Computed values

MS-PBEl predicts that Pd4InGaAl4 (space group C2/m) (at 6 GPa) has a calculated E_gap of 0.00 eV.
r2SCAN gives cubic intermetallic NbMo₃ (space group No. 225) a λ of 0.356 and a mean free path of electrons at 300 K of 13.68 nm.
HSE06 gives L12 CoPd₃ a volume of 14.6 Å3/atom.
HSE12s predicts that tetragonal intermetallic Rh₃Zn₂In (space group No. 123) has a calculated E_gap of 0.00 eV.
PBEsol predicts that ScTi2B6 (space group P6/mmm) has a volume of 8.8 Å3/atom.
PBEsol predicts that tetragonal strontium copper cobalt silicide (Sr₂CuCoSi₂) (space group No. 115) has a second-order elastic constant C13 of 20.34 GPa, a second-order elastic constant C33 of 22.75 GPa, a second-order elastic constant C44 of 21.69 GPa, a largest atomic spin magnetic moment of 0.256 Bohr magnetons, a Hill-averaged Poisson ratio of 0.195 and a polycrystalline longitudinal sound velocity of 3.617 km/s.
HSE06 predicts that orthorhombic intermetallic TiNbGaAl (space group No. 47) has a volume of 16.0 Å3/atom.
PET-MAD-S 1.6 (machine-learned potential) predicts that CaCd3O4 (space group Pm-3m) has a lowest optical-branch frequency at the BZ center (negative for an imaginary mode) of 100.8 cm^-1.
r2SCAN+SOC gives orthorhombic intermetallic TiAuZnGa (space group No. 47) a DOS within ~0.2 eV of E_F of 0.512 states/eV per atom and a mean carrier speed at the Fermi energy of 4.655 10⁵ m/s.
SevenNet-l3i5 (machine-learned potential) predicts that YCuSnS3 (space group Ama2) has a volume of 22.0 Å3/atom.
r2SCAN predicts that rhombohedral platinum cobalt silicide (PtCo₃Si₄) (space group No. 146) has a K_0 of 237 GPa.
PET-MAD-S 1.6 (machine-learned potential) gives tetragonal intermetallic Ru₂Al₃ (space group No. 139) (-3% biaxial strain parallel to (110)) a volume of 13.0 Å3/atom.
rVV10 predicts that rhombohedral As₂SSe₂ (space group No. 166) (remark: doubtful: the gap is so narrow that the bands may be inverted) has an average electron effective mass of 0.11 m_0.
MN15-L predicts that tetragonal Mg₃BN₃ (space group No. 123) has a calculated E_gap of 0.49 eV.
r2SCAN gives Cu2ZnSnS4 (space group I-4) (+3% uniaxial strain along [001], other dimensions held) a lowest optical-branch frequency at the BZ center (negative for an imaginary mode) of 78.27 cm^-1.
HISS gives orthorhombic LaInSb₂Te₆ (space group No. 44) a volume of 33.5 Å3/atom.